First-principles data

According to PBEsol, the (101) surface of Zr2Fe [I4/mcm] (6.3 Å film) has a surface energy per unit area of 2.03 J/m^2.
According to r2SCAN, ordered Cd$_{0.4}$Zn$_{0.6}$S$_{0.8}$Se$_{0.2}$(11$\bar{2}$0) surface [R3m, rhombohedral] (film 7.9 angstroms in thickness) (remark: doubtful: it includes the strain energy of another functional's geometry) has a surface energy per unit area of 0.42 J/m^2.
According to MEAM (force field), FeMn(110) surface [Pm$\bar{3}$m, cubic] (film 5.8 angstroms in thickness) has a surface energy per unit area of 1.86 J/m^2.
According to PBE, the (11-20) surface of Be2BiI [P3m1] (6.2 Å film) (remark: doubtful: it includes the strain energy of another functional's geometry) has a surface energy per unit area of -0.17 J/m^2.
At the PET-OMat-S (machine-learned potential) level, the (11-20) surface of In2GaPAs2 [P3m1] (4.2 Å film) shows a surface energy per unit area of 0.35 J/m^2.
At the PBEsol level, Rh$_{3}$Si$_{2}$(0001) surface [P$\bar{3}$m1, trigonal] (film 15.1 angstroms in thickness) shows a surface energy per unit area of 1.94 J/m^2.
According to PBEsol, the (010) surface of YZrPt2 [Amm2] (7.0 Å film) has a surface energy per unit area of 1.57 J/m^2.
At the PBE level, the (100) surface of Zn3O2S [Imm2] (7.0 Å film) shows a surface energy per unit area of 0.50 J/m^2.
According to PBE, MnP-type zirconium monotelluride(010) surface [Pnma, orthorhombic] (film 7.6 angstroms in thickness) has a surface energy per unit area of 0.87 J/m^2.
At the r2SCAN level, the (010) surface of NaLi2Sc3N3Cl3 [Cm] (10.0 Å film) shows a surface energy per unit area of 1.16 J/m^2.
At the PBEsol level, the (110) surface of Sc3InAlN5 [I4mm] (8.9 Å film) shows a surface energy per unit area of 1.06 J/m^2.
At the PET-OMat-S (machine-learned potential) level, the (11-20) surface of Pb4SnSe4Te [R3m] (8.7 Å film) shows a surface energy per unit area of 0.21 J/m^2.